1. HfGeO₄ [No. 65]: DFT-HSE06 computed largest energy gap near the Fermi level 3.155 eV, computed energy gap between occupied and unoccupied states 3.155 eV